DFT results

the reaction Ru(acac)2(CO)2* → Ru(acac)2(CO)* + CO* on Ru(0001) precovered with 5.0 H per nm² (1.59 nm² cell, acac: acetylacetonate) was studied in harmonic transition-state theory on optB88-vdW//rev-vdW-DF2 (remark: the same calculation in rev-vdW-DF2 missed its lab check on clean surfaces' barriers; the search may have missed a lower arrangement of the layer; any barrier to entering the layer is left out; may be too fast, as any rise to the separated fragments isn't counted), where its log10(reaction probability per collision from the gas) at 300 °C, site blocking by the layer ignored equals 0.0. Within harmonic transition-state theory on optB88-vdW//rev-vdW-DF2, Si₂H₆* dissociation to 2 SiH₃* on Mo(110) pre-covered with 10.7 O atoms/nm² (cell cross-section 1.12 nm^2) (remark: the same calculation in rev-vdW-DF2 missed its lab check on clean surfaces' barriers; the layer has a lower arrangement that the search missed; the layer rearranges into a higher form than its reference, and a lower one may exist) is found to have a log10(reaction probability per collision from the gas) at 300 °C, site blocking by the layer ignored of -2.3.